Calculated properties

Within LAK on r2SCAN geometries, an O atom (bonded to 3 Ga; 3.51 Å from the defect) at interstitial H (charge -1; as a hydroxyl; nearest metals Ga at 2.6 Å, Ga at 2.6 Å, Ga at 2.8 Å, Ga at 3.4 Å and Zn at 3.4 Å) in amorphous In-Ga-Zn oxide (In:Ga:Zn = 2:3:1) (remark: such values missed their lab check; a learned potential made the glass; it may ionize in a larger cell; metals trap two of the electrons, and in HSE06 such forms are almost never as stable as charge +1) is found to have a ¹⁷O NMR quadrupolar coupling parameter C_Q of 3.26 MHz.